With r²SCAN, we obtain for Zr7N8 (Cmcm, no. 63) a ρ_calc of 6.82 g/cm³, an energy above the convex hull of competing phases of 9 meV atom⁻¹, a cohesive energy of the solid of 7.09 eV per atom and a Fermi-level density of states of 0.20 per eV per atom.
Calculations on LiNbO3-type ZnSnO3 (R3c, no. 161) with r²SCAN yield a modulus of elasticity in shear of 84 GPa and an E of 221 GPa.
Calculations on V5Pd4Au6 (C2/m, no. 12) (double counting: fixed, bands: r2scan, kelvin: 600) with r2SCAN+DMFT at 600 K with a fixed double counting, paramagnetic yield a DMFT spectral gap in the paramagnetic state of 0.0 eV, a largest screened local moment along one axis from paramagnetic DMFT of 1.17 μB and a largest single-axis instantaneous local moment from dynamical mean-field theory of 2.28 μB.
With GGA-PBEsol, we obtain for RuNbO4 (I41md) (remark: the magnetic order is undecided) a largest atomic magnetic moment of 0.34 μB, a Js of 0.12 T, a magnitude of the spin polarisation P at the Fermi energy of 34 % and a ferromagnetic stabilization energy relative to the lowest competing magnetic order of 2 meV per magnetic atom.
With constrained RPA (on r2SCAN's bands without spin), we obtain for VO2 (P21/c, no. 14) a JH (cRPA, frontier d bands) of 0.42 eV, an ion-to-ion electron-transfer cost over the orbitals' spread due to hopping of 1.74, a cRPA U/W ratio of the frontier d bands of 1.33 and a constrained-RPA on-site interaction U for the frontier d manifold of 3.4 eV.
With r²SCAN, we obtain for Co2Rh (Fd-3m, no. 227) a largest atomic magnetic moment of 2.11 μB, a Js of 1.57 T, a magnitude of the spin polarisation P at the Fermi energy of 62 % and a ferromagnetic stabilization energy relative to the lowest competing magnetic order of 225 meV per magnetic atom.
With r2SCAN+rVV10, we obtain for YAlAs2 (P21/c) a magnetic moment of 0.00 μB per atom.
Calculations on a SrMo8O12(110) slab (P4/mnc, no. 128) with r²SCAN yield a work function φ of 3.62 eV.
With r2SCAN+rVV10, we obtain for Rb2ZnCr2Se4 (P42/nnm, no. 134) a B0 of 25 GPa.
Calculations on AlPON2 (C2/c, no. 15) with HSE yield a calculated minimum direct band gap of 5.52 eV.
Calculations on IrO(NO3)2 (P1, no. 1) with r2SCAN+rVV10 yield a formation energy of -0.35 eV per atom.
Calculations on MgScSbO5 (C2/c, no. 15) with r2SCAN+rVV10 yield a V/N of 11.4 Å^3/atom.
With r²SCAN, we obtain for Ca3Sc (P312, no. 149) a ρ_calc of 1.79 g/cm³, an energy above the convex hull of competing phases of 21 meV atom⁻¹, a cohesive energy of the solid of 2.55 eV per atom and a Fermi-level density of states of 0.46 per eV per atom.
Calculations on MoP2S2 (P-3m1, no. 164) with r2SCAN+rVV10 yield a B0 of 46 GPa.
With r²SCAN, we obtain for Ta3O4N (P3c1, no. 158) a formation energy of -2.41 eV per atom.
With r2SCAN+rVV10, we obtain for Au3IrOF4 (P1, no. 1) (remark: the magnetic order is undecided) a magnetic moment of 0.03 μB per atom.
With r2SCAN+U, we obtain for ZrTiVO6 (Pna21, no. 33) (remark: the magnetic order is undecided) a magnetic moment of 0.11 μB per atom.
Calculations on ZnZrTe3 (P21/m) with r2SCAN+rVV10 yield a ρ_calc of 6.04 g/cm³, an energy above the convex hull of competing phases of 32 meV atom⁻¹, a cohesive energy of the solid of 3.85 eV per atom and a Fermi-level density of states of 0.09 per eV per atom.
Calculations on an orthorhombic La2Ti2O7(010) slab (Cmc21, no. 36) with r²SCAN yield a surface energy σ of 0.67 J m-2.
With r2SCAN+rVV10, we obtain for Ga3CrTe6 (R-3m, no. 166) a ρ_calc of 5.99 g/cm³, an energy above the convex hull of competing phases of 112 meV atom⁻¹, a cohesive energy of the solid of 3.08 eV per atom and a Fermi-level density of states of 0.48 per eV per atom.
With optB86b-vdW, we obtain for Mg2Ti (P-3m1, no. 164) a calculated band gap of 0.00 eV.
Calculations on AgMnSbO4F2 (P21/c, no. 14) with r2SCAN+U+rVV10 yield a largest atomic magnetic moment of 2.61 μB, a Js of 0.00 T and a ferromagnetic stabilization energy relative to the lowest competing magnetic order of -9 meV per magnetic atom.
With r²SCAN, we obtain for Ga2V3S6 (P-3m1, no. 164) a V/N of 18.9 Å^3/atom.
Calculations on Ta2Mo2O11 (R-3m, no. 166) with r2SCAN+rVV10 yield a mean discharge potential against lithium with a lower cut-off of 0.05 V of 1.29 V, a Li storage capacity down to 0.05 V of 808 mAh/g and a ΔV/V0 after Li uptake to a lower cutoff of 0.05 V of 43 %.
Calculations on α-B (R-3m) with r²SCAN yield a B0 of 215 GPa. Experiment gives B (phase not stated) a bulk modulus of 178 GPa (isothermal).
With r2SCAN+rVV10, we obtain for Cu2Sn3SiN4 (Pm) a V/N of 19.1 Å^3/atom.
With r²SCAN, we obtain for Y4ZrSi (P4mm, no. 99) a ρ_calc of 4.72 g/cm³, an energy above the convex hull of competing phases of 201 meV atom⁻¹, a cohesive energy of the solid of 4.65 eV per atom and a Fermi-level density of states of 0.65 per eV per atom.
Calculations on Co3Pt2Cu3 (P4mm, no. 99) with r²SCAN yield a ρ_calc of 12.66 g/cm³, an energy above the convex hull of competing phases of 62 meV atom⁻¹, a cohesive energy of the solid of 4.73 eV per atom and a Fermi-level density of states of 0.56 per eV per atom.
Calculations on CuMgNiCoSe4 (P3m1, no. 156) with r2SCAN+rVV10 yield a formation energy of -0.55 eV per atom.
Calculations on double perovskite Lu2NiMnO6 with harmonic phonons (r2SCAN+U, with PBEsol+U's Born charges) yield a lowest optical phonon frequency at Γ from r2SCAN+U (negative if imaginary) of 77 cm-1, a r2SCAN+U wavenumber of the highest optical mode at Γ excluding the non-analytical term of 647 cm-1, a wavenumber of the softest cell-doubling mode from r²SCAN+U (negative when imaginary) of 63 cm-1, a lowest phonon frequency ω_min in r2SCAN+U (negative if imaginary, otherwise set to 0) of 0 cm-1, an upper limit of the r²SCAN+U phonon spectrum of 673 cm-1 and a mean phonon wavenumber at the r²SCAN+U level of 353 cm-1.
Calculations on Zr2AgB3 (R3m) with r²SCAN yield a V/N of 12.7 Å^3/atom.
With r²SCAN, we obtain for a Mn4OsIr2Ga(114) slab (I-4m2, no. 119) a surface energy σ of 1.79 J m-2.